First-principles data

Formula  Space group  Case  Method  Remark  net spin moment [μ_B/atom]
chromium sulfide chloride  Pmmn, #59  biaxially strained by +1% in the (001) plane, cell otherwise fixed  rev-vdW-DF2  -  1.00
TiFe₄In  F-43m, #216  -  WC  doubtful  0.98
PdNi₂CoIn₂  Cmmm, #65  -  PBEsol+SOC  -  0.46
Co₆PtPd  P4/mmm, #123  [110] axis strained uniaxially by +3.6%  r2SCAN-L  -  1.42